First-principles data

formula & space group & method & range-separation parameter of the model dielectric function [Å⁻¹] \\
\hline
β-GaO(OH) & - & a fit to the RPA's screening (on r2SCAN's bands) & 1.50 \\
Cd$_{3}$SiO$_{5}$ & P-43m & a fit to the RPA's screening (on r2SCAN's bands) & 1.40 \\
BeZnGe2As4 & I-4 & a fit to the RPA's screening (on r2SCAN's bands) & 1.21 \\
Li$_{2}$CdO$_{2}$ & P-3m1 & a fit to the RPA's screening (on r2SCAN's bands) & 1.39 \\
P$_{4}$Se$_{5}$ & Pna2$_{1}$ & a fit to the RPA's screening (on r2SCAN's bands) & 1.18 \\
BeCdSn$_{2}$As$_{4}$ & I-4 & a fit to the RPA's screening (on r2SCAN's bands) & 1.18 \\
LuSnSbO$_{6}$ & P312 & a fit to the RPA's screening (on r2SCAN's bands) & 1.45 \\
wurtz-stannite Ag$_{2}$CdGeS$_{4}$ & - & a fit to the RPA's screening (on r2SCAN's bands) & 1.26 \\
Cd$_{2}$ZnSe$_{2}$S & Cmc2$_{1}$ & a fit to the RPA's screening (on r2SCAN's bands) & 1.21 \\
LaAgZnAs2 & P3m1 & a fit to the RPA's screening (on r2SCAN's bands) & 1.27 \\
Si$_{2}$N$_{3}$H & Cmc2$_{1}$ & a fit to the RPA's screening (on r2SCAN's bands) & 1.41 \\
thortveitite-type Sc$_{2}$Ge$_{2}$O$_{7}$ & C2/m & a fit to the RPA's screening (on r2SCAN's bands) & 1.41 \\
LaCd3(CN2)2F5 & Cm & a fit to the RPA's screening (on r2SCAN's bands) & 1.39 \\
ZrMoO5 & C2/c & a fit to the RPA's screening (on r2SCAN's bands) & 1.26 \\
GaSe$_{2}$ & P2$_{1}$/c & a fit to the RPA's screening (on r2SCAN's bands) & 1.16 \\
GaAlSb2 & R3m & a fit to the RPA's screening (on r2SCAN's bands) & 1.15 \\
In4AsP3 & Amm2 & a fit to the RPA's screening (on r2SCAN's bands) & 1.18 \\
Mg$_{3}$HgTe$_{4}$ & P-43m & a fit to the RPA's screening (on r2SCAN's bands) & 1.09 \\
RbLiHgS$_{2}$ & I-4m2 & a fit to the RPA's screening (on r2SCAN's bands) & 1.20 \\
Cd$_{2}$Zn$_{2}$TeSe$_{3}$ & C2 & a fit to the RPA's screening (on r2SCAN's bands) & 1.19 \\
anti-Ruddlesden-Popper Ca4Sb2O & I4/mmm & a fit to the RPA's screening (on r2SCAN's bands) & 1.20 \\
Ag3PS4 & Pmn21 & a fit to the RPA's screening (on r2SCAN's bands) & 1.29 \\
Rb4OBr2 & I4/mmm & a fit to the RPA's screening (on r2SCAN's bands) & 1.18 \\
Si$_{2}$H$_{2}$S$_{3}$ & P-42$_{1}$c & a fit to the RPA's screening (on r2SCAN's bands) & 1.24 \\